Computed values

Calculations on Br$_6$Ni$_2$Pb (P$\bar{3}$1m, No. 162) with optB88-vdW+U yield a net moment of 0.44 μB per atom.
Calculations on La$_2$Pt$_3$Sb$_4$Zn (P$\bar{4}$m2, No. 115) with r²SCAN yield an energy of formation of -0.89 eV per atom.
With GGA-PBEsol, we obtain for BrCl$_3$CuGa (P1, No. 1) a static permittivity of 5.2.
Calculations on S$_3$W (P2$_1$/c, No. 14) with r²SCAN (remark: doubtful: it includes the strain energy of another functional's geometry) yield an energy of formation of -0.40 eV per atom.